| Formula | Space group | Theory | Modulus of rigidity (G) [GPa] | Elastic modulus [GPa] |
|---|---|---|---|---|
| SrZnSbAs | I4/mmm | r2SCAN+rVV10 | 34 | 82 |
| RaNiO(O2) | Cmc21 | r2SCAN+U | 17 | 48 |
| MgIr8Al7 | P4/mmm | r2SCAN meta-GGA | 142 | 355 |
| ScMgIr2 | Fm-3m | r2SCAN meta-GGA | 81 | 210 |
| W3MoAl4B4 | Imm2 | r2SCAN meta-GGA | 156 | 385 |
| La6YS8 | Fm-3m | r2SCAN+rVV10 | 41 | 104 |
| Ca3SnSe2S2 | P4/mmm | r2SCAN+rVV10 | 36 | 89 |
| CdZnSe2 | P-4m2 | r2SCAN+rVV10 | 20 | 55 |